First-principles data

tetragonal tellurium dioxide (P4_2/mnm, #136) / PBEsol+D3(BJ) / compression modulus 166 GPa [experimental value: TeO2 (paratellurite, P41212): bulk modulus 43.7 GPa (298 K, adiabatic)]
tetragonal Hf1 O6 Sc2 Sr1 (P4/mmm, #123) / GGA-PBEsol / conduction-band effective mass 0.60 m0